Simulation summary

1. BaNi2Sc8O15 (Cmc21): r2SCAN+U, Reuss's bound at 300 K r2SCAN+U Reuss bulk modulus B$_{R}$ at 300 K 148.6 GPa
2. orthorhombic Ni$_{3}$CuO$_{4}$ (#65): r2SCAN+U, Reuss's bound at 300 K r2SCAN+U Reuss bulk modulus B$_{R}$ at 300 K 181.4 GPa
3. spinel nickel germanate: r2SCAN+U, Reuss's bound at 300 K r2SCAN+U Reuss bulk modulus B$_{R}$ at 300 K 200.2 GPa [expt.: bulk modulus = 203 GPa]
4. γ-Fe2SiO4 (Fd-3m): r2SCAN+U, Reuss's bound at 300 K r2SCAN+U Reuss bulk modulus B$_{R}$ at 300 K 192.5 GPa [expt.: bulk modulus = 200 GPa (ahrensite, adiabatic, ultrasonic interferometry)]
5. Bi2FeGaO6 (P1): r2SCAN+U, Reuss's bound at 300 K r2SCAN+U Reuss bulk modulus B$_{R}$ at 300 K 75.6 GPa
6. orthorhombic Ti$_{2}$CaO$_{4}$ (#63): r2SCAN+U, Reuss's bound at 300 K r2SCAN+U Reuss bulk modulus B$_{R}$ at 300 K 168.5 GPa
7. CaCu3Sn4O12 (Im-3): r2SCAN+U, Reuss's bound at 300 K r2SCAN+U Reuss bulk modulus B$_{R}$ at 300 K 193.8 GPa
8. tetragonal CrFeTeO$_{6}$ (#102): r2SCAN+U, Reuss's bound at 300 K r2SCAN+U Reuss bulk modulus B$_{R}$ at 300 K 201.6 GPa
9. orthorhombic MoYO$_{3}$ (#62): r2SCAN+U, Reuss's bound at 300 K r2SCAN+U Reuss bulk modulus B$_{R}$ at 300 K 174.6 GPa
10. cubic Cr$_{4}$SiSe$_{8}$ (#216): r2SCAN+U, Reuss's bound at 300 K r2SCAN+U Reuss bulk modulus B$_{R}$ at 300 K 51.6 GPa
11. orthorhombic MnKBr$_{3}$ (#62): r2SCAN+U+rVV10, Reuss's bound at 300 K r2SCAN+U Reuss bulk modulus B$_{R}$ at 300 K 21.0 GPa
12. rhombohedral NiGeO$_{3}$ (#148): r2SCAN+U, Reuss's bound at 300 K r2SCAN+U Reuss bulk modulus B$_{R}$ at 300 K 204.4 GPa